First-principles data

Q: What does r²SCAN+rVV10 give for the point defect Sn_{Si}× (4-fold site) in Sn3GeSi2N8 (No. 160) (28 atoms per supercell, pure elements as reference)?
A: The defect formation energy is 2.16 eV.

Q: What does MS-PBEl give for the point defect V_{Al}× (site 3 of 5) in Pt3NiCuAl7 (No. 38) (calculated in a cell of 24 atoms)?
A: The mean density of states in a window of roughly ±0.4 eV centred on EF is 0.508 states/eV per atom.

Task: estimate the r2SCAN result for a (110)-oriented surface of Ta2Ir2AlSb (No. 122) (10.7 Å thick film).
Answer: average nearest-neighbor distance 2.565 Å, film thickness (nucleus to nucleus) 9.206 Å and shortest nearest-neighbor distance 2.487 Å

Q: What does PBEsol give for Cd2SnSeS3 (No. 1)?
A: The CBM effective mass is 0.15 m0.